Crystal, Space group, System, Functional, Density of states within about 0.4 eV of the Fermi energy [states/eV per atom]
InPdV2Nb2, Cmm2, -2.4% uniaxial strain along [010], r2SCAN-L, 0.826